DFT results

When a metal with a share of the trapped electrons at an O vacancy holding one H (charge -1; with two electrons trapped on metals) in amorphous In-Ga oxide (In:Ga = 1:2) is calculated with HSE06 ΔSCF on r²SCAN geometries (remark: not checked against measurements; a learned potential made the glass; without the cell's charged background, about 0.2 eV higher per unit of positive charge; some sites may ionize in a larger cell; most sites are probably less stable than at charge +1), the mean In 3d core-level binding-energy shift over 8 In sites (relative to the In mean in the defect-free film) is -0.51 eV, the minimum In 3d core-level binding-energy shift over 8 In sites (relative to the In mean in the defect-free film) is -1.10 eV and the shift in In 3d core-electron binding energy (ΔCEBE) from the In average of the film without defects, maximum of 8 indium sites is 0.05 eV.

We ran LAK ΔSCF on r²SCAN geometries on an In atom (neighbours O at 2.11, 2.13, 2.19, 2.41 and 2.41 Å; H at 1.92 Å; nearest metal Ga at 2.97 Å; 1.92 Å from the defect) at an O vacancy holding two H (charge 0; as two H on metals; the missing O was bonded to 2 In and 2 Zn; nearest metals Zn at 2.1 Å, In at 2.2 Å, Zn at 2.6 Å, In at 3.2 Å and Ga at 3.4 Å) in low-density amorphous InGaZnO4 (5.24 g/cm³) (remark: not checked against measurements; a learned potential made the glass; includes a lasting rearrangement of the glass) and found that its In 3d XPS binding energy shift vs. the mean over In atoms in the defect-free film is 0.57 eV.

We ran HSE06 ΔSCF on r²SCAN geometries on an In atom (neighbours O at 2.14, 2.14, 2.15, 2.20, 2.24 and 2.41 Å; nearest metal In at 3.34 Å) in amorphous In2O3 (defect-free, quenched sample 4) (remark: not checked against measurements; a learned potential made the glass) and found that its In 3d XPS binding energy shift vs. the mean over In atoms in the defect-free film is -0.14 eV.

We ran LAK ΔSCF on r²SCAN geometries on an In atom (neighbours O at 2.16, 2.20, 2.20, 2.31 and 2.44 Å; H at 1.86 Å; nearest metal In at 3.09 Å; 1.86 Å from the defect) at interstitial H (charge -1; as H on metal; nearest metals In at 1.9 Å, In at 2.2 Å, In at 2.5 Å, In at 2.6 Å and Zn at 3.2 Å) in amorphous 4:1:1 indium-gallium-zinc oxide (remark: not checked against measurements; a learned potential made the glass; usually not the lowest form at this charge; includes a lasting rearrangement of the glass; without the cell's charged background, about 0.2 eV higher per unit of positive charge) and found that its In 3d XPS binding energy shift vs. the mean over In atoms in the defect-free film is 0.16 eV.

When an In atom (with a share of the trapped electrons; neighbours O at 2.11, 2.18, 2.35, 2.42 and 2.43 Å; nearest metal Ga at 2.90 Å; 1.76 Å from the defect) at an O vacancy (charge 0; the missing O was bonded to 2 In and 1 Ga; nearest metals Ga at 1.6 Å, In at 1.8 Å, In at 1.9 Å, In at 3.1 Å and Ga at 3.3 Å) in amorphous In-Ga-Zn oxide (In:Ga:Zn = 4:2:3) is calculated with r²SCAN ΔSCF (remark: not checked against measurements; a learned potential made the glass), the In 3d XPS binding energy shift vs. the mean over In atoms in the defect-free film is -0.07 eV.